When Li4PCl (space group #166) (biaxial ε∥ = -1%, (0001) plane) is calculated with r²SCAN0, the calculated band-gap energy is 2.4 eV.
When GeSi5 (space group #119) is calculated with PBE0, the calculated direct gap Eg,dir is 1.843 eV.
When BaHI (space group P4/nmm) (+3.38% shear strain between [100] and [001]) is calculated with r2SCAN, the calculated direct gap Eg,dir is 3.030 eV.
When ordered InTe0.25Se0.5S0.25 (space group #8) is calculated with PBE, the conduction-band effective mass is 0.50 m0.